First-principles data

At the rVV10 level, a 2D sheet of MgPSe3 (space group R-3, rhombohedral) (3-layer stack) shows an EA of 4.16 eV.
At the DFT (r2SCAN) level, a (100) slab of KMnF3 (potassium manganese fluoride) (t ≈ 9 Å, outermost F atoms replaced with Cl) shows an EA of 3.31 eV.
At the HISS+SOC level, the (100) surface of MgPb4Se5 (space group C2/m) (18.3 Å film) shows an EA of 3.92 eV.
At the DFT (r2SCAN) level, the (11-20) surface of KIrF6 (space group R-3m) (11.4 Å film) shows an EA of 7.26 eV.
At the DFT-PBEsol level, the (001) surface of NaReO4 (sodium perrhenate) (space group I41/a, tetragonal) (8.7 Å thin film) shows an EA of 4.55 eV.
According to HISS, the (010) surface of SrO2 (space group C2/c) (7.6 Å film) has an EA of 1.01 eV.
According to DFT (r2SCAN), the (010) surface of BeZnS2 (space group Cm) (7.2 Å film) has an EA of 2.96 eV.
According to hybrid DFT (HSE06), the MgZn3S4 (010) surface (space group Cm, monoclinic) (5.8 Å thin film) has an EA of 2.93 eV.
According to HISS, the Sc2GaAlN4 (010) surface (space group C2/m, monoclinic) (6.1 Å thin film) has an EA of 1.88 eV.
In the lab, Rb2Te (phase not stated) shows an electron affinity of 0.5 eV. At the DFT (r2SCAN) level, the α-rubidium telluride (010) surface (space group Pnma, orthorhombic) (5.5 Å thin film) shows an EA of 0.76 eV.
According to DFT (r2SCAN), the Cs2CuAuCl6 (100) surface (space group I4/mmm, tetragonal) (7.1 Å thin film) has an EA of 5.08 eV.
At the HSE06+D3(BJ) level, a 2D sheet of VSe2H (space group R3m, rhombohedral) (layer count 1) shows an EA of 4.02 eV.
At the DFT-PBEsol level, the Mg5S4Se (100) surface (space group I4/mmm, tetragonal) (3.7 Å thin film) shows an EA of 3.39 eV.
At the HSEsol level, the Pb3SnS4 (010) surface (space group P21/m, monoclinic) (4.1 Å thin film) shows an EA of 3.06 eV.
According to SOGGA, the CdHg2Se2Te (110) surface (space group Cmc21, orthorhombic) (13.2 Å thin film) has an EA of 4.60 eV.
At the DFT (r2SCAN) level, the HgGa2Po4 (101) surface (space group I-42m, tetragonal) (16.5 Å thin film) shows an EA of 4.34 eV.
According to HISS, the InGa4As4Sb (010) surface (space group Cm, monoclinic) (6.2 Å thin film) has an EA of 4.47 eV.
According to WC, a (11-20) film of NiF3 (about 10 Å thick, with Cl for the outermost F) has an EA of 5.78 eV.
According to PBEsol+D3(BJ), the InGa3Al2P6 (100) surface (space group C2, monoclinic) (11.7 Å thin film) has an EA of 4.26 eV.
According to rVV10, a sheet of InSb3S6 (space group P21/m) (1 layer) has an EA of 4.70 eV.
According to DFT (LDA), a 2D sheet of TlGeF2Br (space group P21/m, monoclinic) (3-layer stack) (remark: doubtful: the cell may not be fully relaxed) has an EA of 3.58 eV.
According to rev-vdW-DF2, a 2D sheet of WO2F2 (tungsten difluoride dioxide) (space group Cc, monoclinic) (layer count 1) has an EA of 6.91 eV.
According to TASK, a sheet of SnGeBi4Te8 has an EA of 3.83 eV.
At the optB88-vdW level, the (100) surface of LiInS2 (lithium thioindate) (space group Pna21, orthorhombic) (13.8 Å thin film) shows an EA of 4.43 eV.